Within PBE0-D3(BJ)/SMD//B3LYP-D4, the aqueous reaction H3PO4 + H4O6Si2 (SMILES O[Si]1(O)O[Si](O)(O)O1) → Si(OH)2(OSi(OH)3)(OP(O)(OH)2) (1 molar in pure water, molecules treated as undissociated, explicit solvent omitted) (remark: checked against only a few measurements) is found to have a ΔG_rxn at 25 °C of -83.4 kJ/mol.
the reaction of SiH2F(GeH3) with H2O in water to give SiHF(OH)(GeH3) and H2 (1 molar in pure water, molecules treated as undissociated, explicit solvent omitted) was studied in r2SCAN-D4/SMD//B3LYP-D4 (remark: checked against only a few measurements), where its ΔG_rxn at 25 °C equals -87.5 kJ/mol.
Within DLPNO-CCSD(T)/CBS//B3LYP-D4 plus ωB97M-V/SMD solvation, the aqueous-phase reaction of Ga(OH)2(NHGa(OH)2(H2O))(H2O) with H2O to give Ga(OH)2(NH2)(H2O) and Ga(OH)3(H2O) (1 molar in pure water, molecules treated as undissociated, explicit solvent omitted) (remark: checked against only a few measurements) is found to have a ΔG_rxn at 25 °C of -15.6 kJ/mol.
the reaction of HF with SiH(OH)3 in water to give SiF(OH)3 and H2 (1 molar in pure water, molecules treated as undissociated, explicit solvent omitted) was studied in PBE0-D3(BJ)/SMD//B3LYP-D4 (remark: checked against only a few measurements; the continuum hydrates HF too weakly), where its ΔG_rxn at 25 °C equals -114.7 kJ/mol.
Within DLPNO-CCSD(T)/CBS//B3LYP-D4 plus ωB97M-V/SMD solvation, the reaction of H2O2 with GeH(OH)2(GeH3) in water to give H2O and GeH(OH)2(OGeH3) (1 molar in pure water, molecules treated as undissociated, explicit solvent omitted) (remark: checked against only a few measurements) is found to have a ΔG_rxn at 25 °C of -381.3 kJ/mol.
B(NH2)2(NHB(OH)2) + H2O → B(NH2)3 + B(OH)3 (in water) (1 molar in pure water, molecules treated as undissociated, explicit solvent omitted) was studied in LC-ωPBE-D3(BJ)/SMD//B3LYP-D4 (remark: checked against only a few measurements), where its ΔG_rxn at 25 °C equals -36.9 kJ/mol.
Within ωB97M-V/C-PCM//B3LYP-D4, the reaction of HF with SiF2(OSiH3)2 in water to give SiF3(OSiH3) and SiH3(OH) (1 molar in pure water, molecules treated as undissociated, explicit solvent omitted) (remark: checked against only a few measurements) is found to have a ΔG_rxn at 25 °C of -10.6 kJ/mol.
Within DLPNO-CCSD(T)/CBS//B3LYP-D4 plus ωB97M-V/SMD solvation, the reaction of HF with Ga(OH)2(AsH2)(H2O) in water to give AsH3 and GaF(OH)2(H2O) (1 molar in pure water, molecules treated as undissociated, explicit solvent omitted) (remark: checked against only a few measurements; the continuum hydrates HF too weakly) is found to have a ΔG_rxn at 25 °C of -40.4 kJ/mol.
the reaction of H2O2 with GeF(OH)2(OSiH3) in water to give GeF(OH)2(OOH) and SiH3(OH) (1 molar in pure water, molecules treated as undissociated, explicit solvent omitted) was studied in ωB97M-V/C-PCM//B3LYP-D4 (remark: checked against only a few measurements), where its ΔG_rxn at 25 °C equals 23.7 kJ/mol.
Within ωB97M-V/SMD//B3LYP-D4, the reaction of [Ga(OH)3(NH2)]⁻ with HCl in water to give [GaCl(OH)3]⁻ and NH3 (1 molar in pure water, molecules treated as undissociated, explicit solvent omitted) (remark: checked against only a few measurements) is found to have a ΔG_rxn at 25 °C of -127.0 kJ/mol and a reaction energy (electronic, no ZPE or thermal corrections) of -134.2 kJ/mol.
the reaction of HF with Ge(SiH3)(OSiH3)3 in water to give GeF(OSiH3)3 and SiH4 (1 molar in pure water, molecules treated as undissociated, explicit solvent omitted) was studied in DLPNO-CCSD(T)/CBS//B3LYP-D4 plus ωB97M-V/SMD solvation (remark: checked against only a few measurements; the continuum hydrates HF too weakly), where its ΔG_rxn at 25 °C equals -31.2 kJ/mol.
the aqueous reaction HCl + Al(OH)2(OAlF2(H2O))(H2O) → AlF2Cl(H2O) + Al(OH)3(H2O) (undissociated molecules at 1 mol/L in pure water, no explicit solvent) was studied in DLPNO-CCSD(T)/CBS//B3LYP-D4 plus ωB97M-V/SMD solvation (remark: checked against only a few measurements), where its ΔG_rxn at 25 °C equals 3.9 kJ/mol.
the aqueous reaction H15FSi10 (SMILES F[Si]12[SiH2][SiH]3[SiH2][SiH]([SiH2][SiH]([SiH2]3)[SiH2]1)[SiH2]2) + H2O2 → H15FOSi10 (SMILES F[Si]12O[SiH2][SiH]3[SiH2][SiH]([SiH2][SiH]([SiH2]3)[SiH2]1)[SiH2]2) + H2O (1 molar in pure water, molecules treated as undissociated, explicit solvent omitted) was studied in ωB97M-V/SMD//B3LYP-D4 (remark: checked against only a few measurements), where its ΔG_rxn at 25 °C equals -499.6 kJ/mol and its reaction energy (electronic, no ZPE or thermal corrections) equals -514.2 kJ/mol.
Within r2SCAN-D4/SMD//B3LYP-D4, the solution-phase reaction H3PO4 + Si(OH)3(OP(O)(OH)2) = P(O)(OH)2(OP(O)(OH)2) + Si(OH)4 (forward direction, solvent: water) (1 molar in pure water, molecules treated as undissociated, explicit solvent omitted) (remark: checked against only a few measurements) is found to have a ΔG_rxn at 25 °C of 18.6 kJ/mol.
Within ωB97M-V/SMD//B3LYP-D4, the aqueous reaction H3PO4 + Hf(OH)3(NHHf(OH)3) → P(O)(OH)2(OHf(OH)3) + Hf(OH)3(NH2) (1 molar in pure water, molecules treated as undissociated, explicit solvent omitted) (remark: checked against only a few measurements) is found to have a ΔG_rxn at 25 °C of -79.6 kJ/mol and a reaction energy (electronic, no ZPE or thermal corrections) of -94.6 kJ/mol.
Within PBE0-D3(BJ)/SMD//B3LYP-D4, the reaction of HCl with Zr(OH)3(NH2) in water to give NH3 and ZrCl(OH)3 (1 molar in pure water, molecules treated as undissociated, explicit solvent omitted) (remark: checked against only a few measurements) is found to have a ΔG_rxn at 25 °C of -105.8 kJ/mol.